* hexagonal Ba1 Si5 in P6/mmm, no. 191: a learned potential energy of the lowest competing structure from a structure search relative to this crystal (both relaxed with an MLIP only) -104 meV per atom
* cubic Ba1 Na2 Zn1 in Fm-3m, no. 225: a learned potential energy of the lowest competing structure from a structure search relative to this crystal (both relaxed with an MLIP only) -161 meV per atom
* hexagonal Bi5 La3 Ti1 in P63/mcm, no. 193: a learned potential energy of the lowest competing structure from a structure search relative to this crystal (both relaxed with an MLIP only) 167 meV per atom
* Li4TmCuO4 in C2/m: a learned potential energy of the lowest competing structure from a structure search relative to this crystal (both relaxed with an MLIP only) -37 meV per atom